With r2SCAN+rVV10//rev-vdW-DF2, we obtain for the reaction CH2CH* → C2H2* + H* on Ir(100) (remark: not checked against measurements) a surface reaction energy ΔE, each adsorbate in its own cell of -0.83 eV. With r²SCAN, we obtain for Cr substituting for Ti at the unstable stacking fault for 1/3[-12-10] slip on (10-10) in hexagonal Ti (P63/mmc) (remark: this method probably overstates the magnetism) a d_min(Cr–X) at the site nearest the fault plane, X = any neighboring atom of 2.607 Å and a nearest-neighbor distance of Cr far from the fault of 2.836 Å. Calculations on an extra Nb atom in amorphous Ti47N33O20 (relaxed from the largest voids, mean over sites) with PBEsol on r2SCAN geometries (remark: the same calculation in r2SCAN missed its lab check; a learned potential made the glass; other atoms move most in some hops; the glass settled further at some sites; single hops understate the barrier to diffusion) yield a lowest barrier for a single hop of 1.51 eV and a solution energy at the easiest hop's saddle against bulk Nb of 1.48 eV. With HSE06-D3(BJ)//r2SCAN+rVV10 with a ωB97M-V cluster correction, we obtain for the reaction O-Si(SiCl3)Cl2* + N2H4 → O-Si(SiCl3)Cl(NHNH2)* + HCl (co-reactant's ligand exchange; following O-H* + Si2Cl6 → O-Si(SiCl3)Cl2* + HCl; the grafted Si is bonded to one O of the surface; SiCl3 = trichlorosilyl) on α-cristobalite SiO2(101) with a single-silanol surface concentration of 4.9 × 10¹⁴ cm⁻² (1.63 nm² cell) (remark: r2SCAN+rVV10 missed its lab check on barriers; the saddle covers only part of the step) an energy barrier relative to the adsorbed reactants of 0.69 eV, a barrier height measured from the separated reactants of -0.32 eV and an overall barrier Eb (biggest climb from any state to a downstream state, up to and including desorption) of 1.02 eV. With rev-vdW-DF2//r2SCAN+rVV10, we obtain for HNMe2 adsorbed on bare monoclinic WO3(001) (coverage 0.92 per nm², intact) an adsorption energy (negative if bound) of -1.41 eV. Calculations on the Cl2 adsorption complex on clean Pd(111) (coverage 0.95 per nm², reacted: split into 2 × Cl (on Pd), 1 Cl-Cl bond opened) with r2SCAN+rVV10 yield a summed Bader charge over the original adsorbate atoms of -0.80 e and a work function shift upon adsorption of 0.12 eV. With optB86b-vdW, we obtain for two WSSe layers in AbA AbA stacking, the top one Se-W-S and the bottom one S-W-Se from below (at +2% biaxial strain, sites lettered from the bottom, anions in capitals) (remark: not checked against measurements; sensitive to the choice of valence shells) a ΔE_tot w.r.t. AbA BcB stacking of 69.06 meV per unit cell and a vertical distance between the nearest atomic planes of adjacent layers of 3.814 Å. Calculations on the reaction O(surface) + 2 HBr(g) → 2 Br(surface) + H2O(g) on initially bare (10-10) surface of wurtzite ZnO, with 4.5 nm⁻² O each replaced by 2 Br (1.34 nm² cell) with RPBE//r2SCAN+rVV10 (remark: not checked against measurements; a rebuilt layer, which a real surface needn't reach) yield an average reaction energy from 3.0 per nm² to this coverage of -1.20 eV. With HSE, we obtain for the As-Ni pair (As_Si–Ni_i) in c-Si (net spin 0 μB at charge +1 and 1 μB at charge 0) (remark: the pair isn't bound at some charges; depends on the cell's size) a mass-weighted displacement ΔQ between charge states +1 and 0 of 0.48 amu^½ Å and a peak atomic displacement for the +1/0 charge-state pair of 0.05 Å. With HSE, we obtain for O-deficient site (V_O) with added N close to the a-La2O3/a-SiO2 interface (0.5 Å into the amorphous La2O3 from interface 1) (remark: one site in one model) an integrated spin density in charge state +2 of 1 Bohr magnetons, a d_min of the N atom (bond to O, q = +2) of 1.333 Å, an intrinsic atomic orbital charge, N atom, q = +2 of -0.41 e and a Hirshfeld spin moment of the N atom carrying the most spin, charge state +2 of 0.52 Bohr magnetons. With harmonic transition-state theory on r2SCAN+rVV10//rev-vdW-DF2, we obtain for the reaction Hf(CH3)2Cp2* → Hf(CH3)2(Cp)* + (Cp)* on Hf/N-terminated HfN(100) (remark: the same calculation in rev-vdW-DF2 missed its lab check on barriers; the saddle is mainly another motion than the bond's breaking) a common logarithm of the rate constant of the back reaction in s⁻¹ per site, at 300 °C and unit coverages of -13.6 and a log₁₀ of the surface reaction probability per collision from the gas phase at 300 °C of -1.0. With r2SCAN ΔSCF on r2SCAN+rVV10 geometries, we obtain for an Al atom (bonded to 3 N, and to 3 O of the surface) of intact adsorbed Al(NMe2)3 on bare α-Al2O3(0001) (coverage 0.73 per nm²) (remark: its lab check passed, but had no case like this; partly dissociated, with a bond stretched by over 18%) an Al 2p3/2 chemical shift referenced to the substrate's own Al 2p3/2 line of 1.11 eV, an Al 2p3/2 XPS shift due to initial-state effects, measured from the substrate's own peak of 1.28 eV and a final-state term of ΔEB(Al 2p3/2) relative to the substrate peak of -0.17 eV. Calculations on the reaction H(surface) + 1/2 I2(g) → I(surface) + 1/2 H2(g) on 4H-SiC(000-1), with one H on each top C atom, after replacing 6.1 H per nm² by I (0.98 nm² cell) with HSE06//r2SCAN+rVV10 (remark: r2SCAN+rVV10 missed its lab check on metals; on the hexagonally stacked one of this polytype's two terraces) yield a coverage-averaged reaction energy, 0 → this coverage of 1.06 eV. Calculations on a short-circuited MIM structure (insulator: wurtzite AlN(0001), electrodes: RuAl(110)) (8 cation planes thick, CsCl-type RuAl strained to fit the film, abrupt single-domain model, polarized from bottom to top, with one N moved from the film's outermost layer into the electrode at the bottom interface, one per 83 Å², neutral cell) with r2SCAN+rVV10 (remark: not checked against measurements; the electrode is strained by up to 6.2%) yield a distance from the vacancy to the nearest Ru atom after relaxation of 1.49 Å, a distance from the vacancy to the nearest N atom after relaxation of 2.98 Å, a distance from the vacancy to the nearest Al atom after relaxation of 1.79 Å, an optimised nearest-neighbour separation of the displaced nitrogen from ruthenium of 1.99 Å and an optimised nearest-neighbour separation of the displaced nitrogen from aluminum of 1.89 Å. With r²SCAN, we obtain for an O atom (bonded to 3 Ga; 3.46 Å from the defect) (the higher in shift of 2 such) at interstitial H (charge +1; as a hydroxyl; nearest metals Ga at 2.4 Å, Ga at 2.4 Å, Ga at 2.5 Å, Ga at 2.5 Å and Ga at 2.6 Å) in amorphous Ga2O3 (remark: not checked against measurements; a learned potential made the glass; without the cell's charged background, about 0.2 eV higher per unit of positive charge; with the core hole its sign may differ) an initial-state chemical shift of the O 1s binding energy from its mean in the defect-free film of 0.12 eV and an initial-state O 1s core-level binding energy shift relative to the same atom in the defect-free structure of 0.25 eV. Calculations on a Ga atom (bonded to 4 O at 1.82 to 1.91 Å) (the higher in coupling of 2 such) in amorphous GaZnO_x (Ga/Zn = 2/1) (defect-free, quenched sample 8) with r²SCAN (remark: such values missed their lab check; a learned potential made the glass) yield a ⁷¹Ga NMR quadrupolar coupling parameter C_Q of 18.6 MHz and a quadrupole asymmetry parameter η of 0.38.